Calculated properties

At the binary-encounter-Bethe (BEB) theory on G0W0 levels//ωB97X-D3(BJ) level, gaseous PMe3 (name: trimethylphosphine) (remark: not checked against measurements) shows a total electron-impact ionization cross section at 10 eV of 0.320 Å², a total electron-impact ionization cross section at 12 eV of 0.858 Å², a total electron-impact ionization cross section at 15 eV of 2.24 Å², a total electron-impact ionization cross section at 20 eV of 5.53 Å², a total electron-impact ionization cross section at 30 eV of 10.0 Å² and a total electron-impact ionization cross section at 50 eV of 13.3 Å².
According to ωB97M-V//ωB97X-D3(BJ), the gas-phase abstraction reaction of O atoms with GeH$_4$ to give GeH$_3$ and OH has a Eckart tunneling factor at the highest transition state (100 °C) of 0.91, a Eckart tunneling factor at the highest transition state (200 °C) of 0.93, a Eckart tunneling factor at the highest transition state (300 °C) of 0.94 and a Eckart tunneling factor at the highest transition state (400 °C) of 0.94.
According to PBEsol on rescaled r²SCAN geometries, a freestanding 2.4-nm-thick (0001)-oriented thin film of TaSi$_2$ (P6$_2$22) (11-atomic-layer film with current flowing along [10$\bar{1}$0] at 300 K) (remark: not checked against measurements) has a ballistic conductance per width of 12.3 G₀/nm, a ballistic conductance per cross-sectional area of 0.397 ×10¹⁵ S/m², a ratio to the bulk's ballistic conductance per area of 1.10 and a ratio to the bulk's conductivity (at the same constant relaxation time) of 0.770.
At the r²SCAN+rVV10 level, the etch step *Al + *OH + HI(g) → *Al-I + H2O(g) (HI turning OH into H2O) on hydroxylated alpha-phase Al$_2$O$_3$(0001) carrying 5.1 on-top OH and 5.1 bridging OH per nm² (A$_{cell}$ = 1.37 nm²) (remark: not checked against measurements; a higher saddle may lie on the way; the saddle covers only a later part of the step; the saddle covers only part of the step; the saddle may be that of another motion) shows a reverse barrier (from the adsorbed products) of 0.24 eV.
According to r²SCAN+rVV10, the reaction O-H* + AlMe3 → O-AlMe2* + CH4 (first ligand exchange) on hydroxylated rutile SnO$_2$ (110) surface with terminal and bridging OH densities of 4.7 and 4.7 nm⁻² respectively (in-plane supercell area 1.29 nm²) (remark: this method missed its lab check on barriers; other bonds change too; sensitive to the slab's thickness) has an activation barrier (from the adsorbed state) of 0.10 eV, a transition-state energy (relative to the separated reactants) of -1.25 eV, a reverse barrier (from the adsorbed products) of 1.95 eV and an overall barrier (largest rise from any state to a later one, desorption included) of 0.20 eV.
At the optB88-vdW on rev-vdW-DF2 geometries level, an ordered monolayer of the carboxylic acid C9H18O2 (R-COOH → RCOO* + H*, R = octyl, H* on a surface anion) on bare (100)-oriented MgO surface (3.25 molecules/nm², 2 per cell) (remark: not checked against measurements) shows a reaction energy per molecule (from the uncoated surface and the gas, negative if favourable) of -2.31 eV.
According to RPBE, interfacial diffusion of In along the Ti-terminated Ir(111)–TiN(111) coincidence boundary (16:13 heterointerface supercell, azimuthal angle 13.9°, misfit strain of 0.8% and 0.8% accommodated in TiN) (remark: the same calculation in r2SCAN missed its lab check; an idealized interface; metastable, as the host can rebuild around the defect) has a segregation energy from its most stable site in bulk Ir (negative if bound) of -0.39 eV.
According to CCSD(T)//ωB97X-D3(BJ), the gas-phase ligand exchange YCl3 + AlI3 → YCl2I + AlClI2 (remark: not checked against measurements) has a reaction enthalpy at 298 K of -2.5 kJ/mol.
At the r²SCAN+rVV10//rev-vdW-DF2 level, adsorbed CH$_3$O on Rh(111) bearing 1.3 preadsorbed 1,1,1,5,5,5-hexafluoroacetylacetonate (hfac) groups per nm² (1.57 nm² cell, hfac: hexafluoroacetylacetonate) (remark: the same calculation in rev-vdW-DF2 missed its lab check on clean surfaces; the slab's lower magnetic state isn't used; the clean surface's cell may differ in width) shows a change in adsorption energy from the clean surface (positive if weaker) of -0.15 eV.
At the PBEsol on HSE06 geometries level, Ga on Ge's site next to S on Ge's site in diamond-cubic Ge (Fd-3m) (at the measured lattice, charge 0, spin 1/2, about C3v symmetry, nucleus: Ge with 4 Ge at 2.45 to 2.46 Å, 3.94 Å from the atom with the most spin, mean of 6 alike) (remark: the cell is far too small for this state; sensitive to the k-mesh; rough, as it's sensitive to the k-mesh; the isotropic part lacks core polarization) shows an isotropic ⁷³Ge hyperfine coupling a of -17.4 MHz and an axial ⁷³Ge hyperfine coupling b (A∥ = a + 2b) of -0.36 MHz.
At the HSE06 on r²SCAN geometries level, an O atom (bonded to 3 In and 1 Ga; to 2 In and 1 Ga without the defect; 2.82 Å from the defect) at an O vacancy holding one H (charge +1; as H on metal; the missing O was bonded to 2 In and 2 Ga; nearest metals In at 1.9 Å, Ga at 2.0 Å, In at 2.1 Å, Ga at 2.9 Å and Ga at 3.6 Å) in amorphous In-Ga oxide (In:Ga = 2:1) (remark: such values missed their lab check; a learned potential made the glass; includes a lasting rearrangement of the glass) shows a quadrupole coupling C_Q of ¹⁷O of -3.41 MHz.
At the r²SCAN + one-dimensional multiphonon theory with HSE06 coupling level, the $\mathrm{Lu_{Hf}}$–$\mathrm{V_{O}}$ pair in monoclinic HfO$_2$ (O site with Hf coordination number 3 and average bond distance 2.08 Å, supercell moment 0 μB for charge +1, 1 μB for charge 0, metastable atomic arrangement for charge 0) (remark: from an extrapolated curve; near or past the s-wave limit, so it only shows fast capture; such values missed their lab check badly, and real capture can be far faster) shows a direct multiphonon capture cross-section at 300 K (electron capture at charge +1) of 4.8e-14 cm².
At the r²SCAN+rVV10 level, a free-standing (110) film of 8 cation layers cut from monoclinic (P21/c) Hf0.5Zr0.5O2 (Hf and Zr in alternate planes, with 1 × (O replaced by 2 Cl) on each face per 38 Å² cell) (remark: not checked against measurements; the k-mesh can miss a band edge) shows an electron affinity (from the bulk band edge, face with the higher vacuum level) of 4.58 eV and an electron affinity (from the bulk band edge, face with the lower vacuum level) of 4.43 eV.
At the PBE0-D3(BJ) on r²SCAN+rVV10 geometries level, one Kr atom in organosilicate glass (SiCOH) with one methyl group to each Si (modelled as Si22C22O33H66) (at one cell's bottleneck, centred 1.63 Å from the nearest atom of the undisturbed glass, closest contact Kr to H 2.71 Å) (remark: not checked against measurements; the glass is a bond-switching model) shows a barrier to permeation (highest point of the easiest path through the glass, relative to the free gas) of 0.20 eV and a barrier to diffusion (highest point of the easiest path through the glass, relative to the lowest site) of 0.40 eV.
At the r²SCAN+rVV10//rev-vdW-DF2 level, the reaction Mo((CH3)3CN)2(N(CH3)2)2* → Mo((CH3)3CN)2(CH3NCH2)(N(CH3)2)* + H* on Mo(321) precovered with 5.4 CO per nm² (1.67 nm² cell) (remark: the same calculation in rev-vdW-DF2 missed its lab check on clean surfaces' barriers; the barrier may be far too high, as the path may not begin at the reactant's lowest pose; the clean surface's value is doubtful) shows an energy of the transition state less that on the clean surface, both relative to the gas of 2.23 eV.
According to HSE06-D3(BJ)//r²SCAN+rVV10, the etch step (*O)SiF(CH3)2 + H2O(g) → *OH + SiF(CH3)2(OH)(g) (H2O breaking the last Si-O back bond) on (101)-oriented α-cristobalite SiO$_2$ with 4.9 single surface silanol groups per square nanometer (A$_{cell}$ = 1.63 nm²) (remark: not checked against measurements) has an adsorption energy before reaction (negative if bound) of -0.65 eV, a reaction energy (from the separated reactants to the separated products) of 0.53 eV, a reaction energy (from the separated reactants to the adsorbed products, before desorption) of -0.31 eV and a desorption energy of the gaseous product of 0.84 eV.
At the RPBE on rescaled rev-vdW-DF2 geometries level, nickel replacing one titanium atom 2.8 Å below the C54 TiSi$_2$(131) surface terminated by silicon and titanium (indexed with a < b < c) (remark: the same calculation in rev-vdW-DF2 missed its lab check on pure metals) shows a substitution energy (Ni taken from ferromagnetic solid Ni, Ti returned to solid Ti) of 1.79 eV and a segregation energy (from the like site 4.6 Å deep, negative if this site is favored) of 0.17 eV.
At the harmonic transition-state theory on rev-vdW-DF2 level, H loss from cyclo[C(CH$_3$)CCCHCH(O)]* to the surface, giving cyclo[C(CH$_2$)CCCHCH(O)]* + H*, on Ir(100) (remark: this method missed its lab check on barriers) shows a log10 of the forward rate constant in s⁻¹ (200 °C) of 6.5, a log10 of the forward rate constant in s⁻¹ (300 °C) of 7.6, a log10 of the forward rate constant in s⁻¹ (400 °C) of 8.4 and a log10 of the backward rate constant in s⁻¹ (300 °C, per site at unit coverages) of 6.1.
At the hybrid DFT (HSE06) level, the $\mathrm{Cu_{Zr}}$ defect in monoclinic ZrO$_2$ (P2$_1$/c) (μ$_{tot}$(q = -1) = 0 μB, μ$_{tot}$(q = -2) = 1 μB) (remark: the spin is unsure) shows a transition level above valence band (-1/-2) of 1.41 eV and a transition level below conduction band (-1/-2) of 3.88 eV.
According to LAK with a full core hole on r²SCAN geometries, an O atom (neighbours Ga at 1.88 Å (which has 4 O), Ga at 1.94 Å (4 O), Zn at 2.11 Å (4 O), Zn at 2.12 Å (4 O)) in amorphous ternary oxide containing gallium and zinc in a mole ratio of 1 to 1 (defect-free, melt-quenched sample 4, broadened by 1 eV, energy scale aligned to the experimental peak of ZnO) (remark: not checked against measurements; a learned potential made the glass) has a peak cross-section of the O K-edge absorption (1st of 3 peaks) of 1.22 Mb, a peak cross-section of the O K-edge absorption (2nd of 3 peaks) of 0.66 Mb and a peak cross-section of the O K-edge absorption (3rd of 3 peaks) of 0.56 Mb.
According to DD-PBE0 on HSE06 geometries, the $\mathrm{S_{O}}$–$\mathrm{V_{Zn}}$ pair in wurtzite ZnO (+1 charge state, S = 1/2, symmetry close to C1) has a net spin on all the O atoms of 0.45 electrons, a net spin on all the S atoms of 0.46 electrons and a net spin on all the Zn atoms of 0.09 electrons.
At the rev-vdW-DF2 level, the band of the Ru-O stretch of O bonded to Mo and Ru (mixed with the Mo-Cl stretch of Cl bonded to Mo; the higher in wavenumber of 2 such; one mode per cell) at the reacting site before the step MoO2Cl* → MoO2* + Cl* (earlier: MoO2Cl2 dissociates at its bond to Cl) on Ru(0001) (clean) (1.0 nm² per periodic cell) shows a mean length of the stretching bonds of 2.074 Å.
According to hybrid DFT (HSE06), a Ge dangling bond with two Ge and one Si back-bond near the SiO$_2$/Si$_{0.25}$Ge$_{0.75}$(001) interface, the Si$_{0.25}$Ge$_{0.75}$ relaxed (0.5 Å into the Si0.25Ge0.75 from interface 2, total charge 0, reaction: Ge• + HCl → Ge-Cl + H) (remark: one path at one site in one model; the released atom ends up bonded, not free; an end point may not be fully relaxed; more than one step, with one saddle converged; the path dips below its start; the reactants have a lower arrangement; not checked against measurements) has a forward barrier of 0.24 eV.
At the HSE06 ΔSCF on r²SCAN+rVV10 geometries level, a C atom (in C5H7O2; bonded to H and 2 C, and to C of the surface) of reacted acetylacetone (enol) (split into C5H7O2 (on C) and H (on C)) on bare diamond(100), with symmetric dimers (2×1) (surface concentration Γ = 0.99 nm⁻²) (remark: not checked against measurements; other products may be lower) shows a core-level C 1s binding-energy shift (relative to C bonded to H and 2 C in gaseous Hacac) of 0.33 eV.
At the HSE06 on r²SCAN geometries level, a Zn atom (bonded to 4 O; 3.46 Å from the defect) at an O vacancy (charge 0; the missing O was bonded to 1 In and 2 Ga; nearest metals In at 1.3 Å, Ga at 1.8 Å, Ga at 2.4 Å, In at 3.3 Å and Zn at 3.5 Å) in amorphous In-Ga-Zn oxide (In:Ga:Zn = 2:3:1) (remark: such values missed their lab check; a learned potential made the glass) shows a quadrupole coupling C_Q of ⁶⁷Zn of -20.4 MHz.
According to r²SCAN+rVV10, non-polar orthorhombic (Pbcn) Hf0.75Zr0.25O2 with Si on 3.12% of the cation sites (stress-free, one quasi-random Hf23Zr8SiO64 cell) (remark: not checked against measurements) has a shortest edge of the pseudocubic cell of 4.912 Å, a middle edge of the pseudocubic cell of 5.173 Å and a longest edge of the pseudocubic cell of 5.661 Å.
At the HSE06 ΔSCF on r²SCAN geometries level, an O atom (neighbours Ga at 1.81 Å (which has 4 O), Ga at 1.87 Å (4 O), In at 2.20 Å (6 O)) in amorphous ternary oxide containing indium and gallium in a mole ratio of 1 to 2 (pristine structure from quench run 6) (remark: not checked against measurements; a learned potential made the glass) shows a core-level O 1s binding-energy shift (relative to its element's mean in the defect-free film) of 0.16 eV.
At the PBEsol on r²SCAN+rVV10 geometries level, a free-standing (110) film of 6 cation layers cut from rutile (P42/mnm) TiO2 (2×1 cell, bare, doped with 2 N for O and 1 O vacancy per 38 Å² cell, dopants in the outermost cation layer) (remark: the same calculation in r2SCAN+rVV10 missed its lab check) shows a segregation energy from the film's middle (negative if favorable) of -0.389 eV per N.
At the rev-vdW-DF2 with spin-orbit coupling level, a parallel bilayer of GaSe-type AlSe on GaSe in AbbA CaaC stacking (sites labeled bottom to top, uppercase for anions and lowercase for cations, strained to the same lattice parameter) (remark: not checked against measurements) shows a valence band maximum relative to the vacuum above (at 0.14 of the way from Γ to K) of -5.667 eV, a share of the valence band maximum on layer 1 from the bottom of 62 %, a share of the valence band maximum on layer 2 from the bottom of 38 %, a conduction band minimum relative to the vacuum above (at M) of -4.121 eV, a share of the conduction band minimum on layer 1 from the bottom of 36 % and a share of the conduction band minimum on layer 2 from the bottom of 64 %.
According to PBEsol on HSE06 geometries, the $\mathrm{Mo_{In}}$–$\mathrm{F_{i}}$ pair in cubic In$_2$O$_3$ (charge +1, spin 1/2, on the In site with 6 O at a mean 2.19 Å, about C1 symmetry, nucleus: F with 1 Mo at 2.07 Å, 2 In at 2.21 to 2.37 Å and 2 O at 2.30 to 2.36 Å, part of the defect, 2.07 Å from the atom with the most spin) has a net spin on the atom (in its Voronoi cell) of 0.020 electrons.
At the DFT (r2SCAN) level, an O atom (bonded to 2 Ga and 1 Zn; 3.91 Å from the defect) at an O vacancy holding one H (charge +1; as H on metal; the missing O was bonded to 2 Ga and 1 Zn; nearest metals Ga at 1.9 Å, Ga at 1.9 Å, Zn at 2.3 Å, Zn at 3.6 Å and Zn at 3.7 Å) in a-In–Ga–Zn–O with cation ratio In:Ga:Zn = 1:4:1 (remark: not checked against measurements; a learned potential made the glass; without the cell's charged background, about 0.2 eV higher per unit of positive charge; with the core hole its sign may differ) shows an initial-state O 1s binding-energy shift (relative to its element's mean in the defect-free film) of -0.45 eV and an initial-state O 1s binding-energy shift (relative to the same atom without the defect) of -0.29 eV.
According to r²SCAN+rVV10, wurtzite ZnO with Be on 8.33% of the cation sites ((0001) film at -2% biaxial strain, one quasi-random Zn44Be4O48 cell, lowest unconstrained path found for polarization reversal in 48 formula units) (remark: not checked against measurements) has a switching barrier of 71.1 meV per formula unit.